monoclinic Cu2O(SeO4) (C2/c, #15) was studied in r2SCAN meta-GGA, where its conduction-band density-of-states effective mass equals 1.7 m_0, its 300 K effective density of conduction-band states N_C equals 5.6e+19 per cm³, its energy distance to the next-lowest conduction band with the same spin orientation equals 0.36 eV, its m_h* equals 3.3 m_0, its m_h* (DOS) equals 3.4 m_0 and its effective valence band density of states (300 K) equals 1.6e+20 per cm³.

Within r²SCAN+rVV10, FrVS2 (C2/c) is found to have a conduction-band density-of-states effective mass of 8.2 m_0, a 300 K effective density of conduction-band states N_C of 5.9e+20 per cm³, a ΔE to next CB of 0.81 eV, a m_h* of 4.9 m_0, a m_h* (DOS) of 11 m_0 and an effective valence band density of states (300 K) of 8.6e+20 per cm³.

Within r²SCAN+U, cubic BaSrNbWO6 (F-43m, #216) is found to have a conduction-band density-of-states effective mass of 1.6 m_0, a 300 K effective density of conduction-band states N_C of 4.9e+19 per cm³, an energy distance to the next-lowest conduction band with the same spin orientation of 0.72 eV, a m_h* of 1.4 m_0, a m_h* (DOS) of 2.9 m_0 and an effective valence band density of states (300 K) of 1.2e+20 per cm³.

tetragonal FrNa2AsS4 (I-42m, #121) was studied in r²SCAN+rVV10, where its conduction-band density-of-states effective mass equals 0.88 m_0, its 300 K effective density of conduction-band states N_C equals 2.1e+19 per cm³, its ΔE to next CB equals 2.20 eV, its m_h* equals 1.9 m_0, its m_h* (DOS) equals 3.7 m_0 and its effective valence band density of states (300 K) equals 1.8e+20 per cm³.

Within r²SCAN+U, triclinic TlFePaO5 (P-1, #2) is found to have a conduction-band density-of-states effective mass of 2.1 m_0, a 300 K effective density of conduction-band states N_C of 7.8e+19 per cm³, an energy distance to the next-lowest conduction band with the same spin orientation of 1.92 eV, a m_h* of 5.9 m_0, a m_h* (DOS) of 9.4 m_0 and an effective valence band density of states (300 K) of 7.3e+20 per cm³.

Within r2SCAN meta-GGA, rhombohedral Bi6SeO12 (R-3, #148) is found to have a conduction-band density-of-states effective mass of 2.4 m_0, a 300 K effective density of conduction-band states N_C of 9.5e+19 per cm³, a ΔE to next CB of 1.24 eV, a m_h* of 1.5 m_0, a m_h* (DOS) of 4.3 m_0 and an effective valence band density of states (300 K) of 2.2e+20 per cm³.

monoclinic Fe4B6O12S (Cm, #8) was studied in r²SCAN+U, where its conduction-band density-of-states effective mass equals 22 m_0, its 300 K effective density of conduction-band states N_C equals 2.5e+21 per cm³, its energy distance to the next-lowest conduction band with the same spin orientation equals 0.05 eV, its ΔE from CBM to opposite-spin CBM equals 0.01 eV, its m_h* equals 20 m_0 and its m_h* (DOS) equals 15 m_0.

Within r²SCAN+rVV10, orthorhombic TlMnScTe3 (Cmcm, #63) is found to have a conduction-band density-of-states effective mass of 4.9 m_0, a 300 K effective density of conduction-band states N_C of 2.7e+20 per cm³, an energy distance to the next-lowest conduction band with the same spin orientation of 0.00 eV, a m_h* of 0.64 m_0, a m_h* (DOS) of 1.6 m_0 and an effective valence band density of states (300 K) of 5.2e+19 per cm³.

triclinic Hf2ON2 (P1, #1) was studied in r2SCAN meta-GGA, where its conduction-band density-of-states effective mass equals 0.67 m_0, its 300 K effective density of conduction-band states N_C equals 1.4e+19 per cm³, its ΔE to next CB equals 0.60 eV, its m_h* equals 2.5 m_0, its m_h* (DOS) equals 3.8 m_0 and its effective valence band density of states (300 K) equals 1.9e+20 per cm³.

Within r2SCAN meta-GGA, Sr7Y6SeF30 (R-3) is found to have a conduction-band density-of-states effective mass of 18 m_0, a 300 K effective density of conduction-band states N_C of 2e+21 per cm³, a ΔE to next CB of 0.00 eV, a m_h* of 47 m_0, a m_h* (DOS) of 23 m_0 and an effective valence band density of states (300 K) of 2.8e+21 per cm³.

Within r²SCAN+rVV10, monoclinic Rb2PbNpS4 (P2/m, #10) is found to have a conduction-band density-of-states effective mass of 12 m_0, a 300 K effective density of conduction-band states N_C of 1.1e+21 per cm³, an energy distance to the next-lowest conduction band with the same spin orientation of 0.03 eV, a m_h* of 0.92 m_0, a m_h* (DOS) of 1.4 m_0 and an effective valence band density of states (300 K) of 4e+19 per cm³.

Within r2SCAN meta-GGA, ThCdAsN (R-3m) is found to have a conduction-band density-of-states effective mass of 0.37 m_0, a 300 K effective density of conduction-band states N_C of 5.6e+18 per cm³, a ΔE to next CB of 1.26 eV, a m_h* of 0.59 m_0, a m_h* (DOS) of 1.2 m_0 and an effective valence band density of states (300 K) of 3.4e+19 per cm³.

triclinic C22H10O4 (P-1, #2) was studied in r²SCAN+rVV10, where its conduction-band density-of-states effective mass equals 2.1 m_0, its 300 K effective density of conduction-band states N_C equals 7.4e+19 per cm³, its ΔE to next CB equals 0.76 eV, its m_h* equals 11 m_0, its m_h* (DOS) equals 8.8 m_0 and its effective valence band density of states (300 K) equals 6.6e+20 per cm³.

monoclinic NH4NaMnP2O7·3H2O (Cc, #9) was studied in r²SCAN+U, where its conduction-band density-of-states effective mass equals 0.50 m_0, its 300 K effective density of conduction-band states N_C equals 9e+18 per cm³, its energy distance to the next-lowest conduction band with the same spin orientation equals 1.08 eV, its m_h* equals 25 m_0, its m_h* (DOS) equals 15 m_0 and its effective valence band density of states (300 K) equals 1.5e+21 per cm³.

Na2NiS2 (Cmc21) was studied in r2SCAN meta-GGA, where its conduction-band density-of-states effective mass equals 3.4 m_0, its 300 K effective density of conduction-band states N_C equals 1.5e+20 per cm³, its ΔE to next CB equals 0.11 eV, its m_h* equals 3.2 m_0, its m_h* (DOS) equals 4.6 m_0 and its effective valence band density of states (300 K) equals 2.5e+20 per cm³.

Within r2SCAN meta-GGA, rhombohedral NaCa3OsO6 (R-3c, #167) is found to have a conduction-band density-of-states effective mass of 5.9 m_0, a 300 K effective density of conduction-band states N_C of 3.6e+20 per cm³, an energy distance to the next-lowest conduction band with the same spin orientation of 0.07 eV, a m_h* of 6.3 m_0, a m_h* (DOS) of 16 m_0 and an effective valence band density of states (300 K) of 1.6e+21 per cm³.

Within r2SCAN meta-GGA, RbNbO3 (P-1) is found to have a conduction-band density-of-states effective mass of 5.8 m_0, a 300 K effective density of conduction-band states N_C of 3.5e+20 per cm³, a ΔE to next CB of 0.14 eV, a m_h* of 5.5 m_0, a m_h* (DOS) of 7.5 m_0 and an effective valence band density of states (300 K) of 5.1e+20 per cm³.

Within r²SCAN+U+rVV10, KMnPuBr6 (P-31c) is found to have a conduction-band density-of-states effective mass of 20 m_0, a 300 K effective density of conduction-band states N_C of 2.2e+21 per cm³, an energy distance to the next-lowest conduction band with the same spin orientation of 0.08 eV, a m_h* (DOS) of 23 m_0, an effective valence band density of states (300 K) of 2.9e+21 per cm³ and an energy offset ΔE to the next same-spin valence band of 0.06 eV.

Within r2SCAN meta-GGA, monoclinic RaLuAgS3 (C2/m, #12) is found to have a conduction-band density-of-states effective mass of 0.51 m_0, a 300 K effective density of conduction-band states N_C of 9.2e+18 per cm³, a ΔE to next CB of 0.43 eV, a m_h* of 0.76 m_0, a m_h* (DOS) of 1.2 m_0 and an effective valence band density of states (300 K) of 3.4e+19 per cm³.

Within r²SCAN+U, Co2Ta2O7 (C2/m) is found to have a conduction-band density-of-states effective mass of 3.8 m_0, a 300 K effective density of conduction-band states N_C of 1.8e+20 per cm³, an energy distance to the next-lowest conduction band with the same spin orientation of 0.03 eV, a m_h* of 6.4 m_0, a m_h* (DOS) of 7.1 m_0 and an effective valence band density of states (300 K) of 4.8e+20 per cm³.

Within r²SCAN+rVV10, C9H12N4S (P-1) is found to have a conduction-band density-of-states effective mass of 18 m_0, a 300 K effective density of conduction-band states N_C of 1.9e+21 per cm³, a ΔE to next CB of 0.07 eV, a m_h* of 23 m_0, a m_h* (DOS) of 19 m_0 and an effective valence band density of states (300 K) of 2e+21 per cm³.

triclinic C4H6O6 (tartaric acid) (P-1, #2) was studied in r²SCAN+rVV10, where its conduction-band density-of-states effective mass equals 7.1 m_0, its 300 K effective density of conduction-band states N_C equals 4.8e+20 per cm³, its ΔE to next CB equals 0.40 eV, its m_h* equals 5.8 m_0, its m_h* (DOS) equals 9.3 m_0 and its effective valence band density of states (300 K) equals 7.1e+20 per cm³.

triclinic FeV5(PO4)6 (P1, #1) was studied in r²SCAN+U, where its conduction-band density-of-states effective mass equals 18 m_0, its 300 K effective density of conduction-band states N_C equals 1.9e+21 per cm³, its energy distance to the next-lowest conduction band with the same spin orientation equals 0.84 eV, its ΔE from CBM to opposite-spin CBM equals 0.04 eV, its m_h* equals 27 m_0 and its m_h* (DOS) equals 12 m_0.

orthorhombic YMgInS4 (Imma, #74) was studied in r2SCAN meta-GGA, where its conduction-band density-of-states effective mass equals 0.22 m_0, its 300 K effective density of conduction-band states N_C equals 2.6e+18 per cm³, its ΔE to next CB equals 1.01 eV, its m_h* equals 1.1 m_0, its m_h* (DOS) equals 1.9 m_0 and its effective valence band density of states (300 K) equals 6.6e+19 per cm³.

Within r2SCAN meta-GGA, monoclinic Ge2OF5 (C2/m, #12) is found to have a conduction-band density-of-states effective mass of 0.59 m_0, a 300 K effective density of conduction-band states N_C of 1.1e+19 per cm³, a ΔE to next CB of 1.57 eV, a m_h* of 2.7 m_0, a m_h* (DOS) of 7.1 m_0 and an effective valence band density of states (300 K) of 4.7e+20 per cm³.

orthorhombic K2CdCl3F (Immm, #71) was studied in r²SCAN+rVV10, where its conduction-band density-of-states effective mass equals 0.48 m_0, its 300 K effective density of conduction-band states N_C equals 8.4e+18 per cm³, its ΔE to next CB equals 2.06 eV, its m_h* equals 1.4 m_0, its m_h* (DOS) equals 3.6 m_0 and its effective valence band density of states (300 K) equals 1.7e+20 per cm³.

Within r²SCAN+U, orthorhombic terbium manganite is found to have a conduction-band density-of-states effective mass of 2.2 m_0, a 300 K effective density of conduction-band states N_C of 8e+19 per cm³, an energy distance to the next-lowest conduction band with the same spin orientation of 0.49 eV, a ΔE from CBM to opposite-spin CBM of 1.91 eV, a m_h* of 2.6 m_0 and a m_h* (DOS) of 2.8 m_0.

Within r2SCAN meta-GGA, Be4H7Cl (Pmn21) is found to have a conduction-band density-of-states effective mass of 1.1 m_0, a 300 K effective density of conduction-band states N_C of 2.9e+19 per cm³, a ΔE to next CB of 0.00 eV, a m_h* of 4.2 m_0, a m_h* (DOS) of 9.8 m_0 and an effective valence band density of states (300 K) of 7.7e+20 per cm³.

Within r²SCAN+rVV10, triclinic C28H32N2Si2 (P-1, #2) is found to have a conduction-band density-of-states effective mass of 5.2 m_0, a 300 K effective density of conduction-band states N_C of 3e+20 per cm³, a ΔE to next CB of 0.22 eV, a m_h* of 3.8 m_0, a m_h* (DOS) of 4.5 m_0 and an effective valence band density of states (300 K) of 2.4e+20 per cm³.

Within r²SCAN+rVV10, trigonal Cs3RbAu6S5 (P31m, #157) is found to have a conduction-band density-of-states effective mass of 1.2 m_0, a 300 K effective density of conduction-band states N_C of 3.2e+19 per cm³, a ΔE to next CB of 0.44 eV, a m_h* of 3.6 m_0, a m_h* (DOS) of 5.4 m_0 and an effective valence band density of states (300 K) of 3.2e+20 per cm³.

Li5PuSe4 (Immm) was studied in r2SCAN meta-GGA, where its conduction-band density-of-states effective mass equals 12 m_0, its 300 K effective density of conduction-band states N_C equals 1.1e+21 per cm³, its energy distance to the next-lowest conduction band with the same spin orientation equals 0.00 eV, its m_h* (DOS) equals 26 m_0, its effective valence band density of states (300 K) equals 3.4e+21 per cm³ and its energy offset ΔE to the next same-spin valence band equals 0.03 eV.

orthorhombic Cu7PSe6 (Pna21, #33) was studied in r2SCAN meta-GGA, where its conduction-band density-of-states effective mass equals 0.53 m_0, its 300 K effective density of conduction-band states N_C equals 9.6e+18 per cm³, its ΔE to next CB equals 0.39 eV, its m_h* equals 2.5 m_0, its m_h* (DOS) equals 4.7 m_0 and its effective valence band density of states (300 K) equals 2.5e+20 per cm³.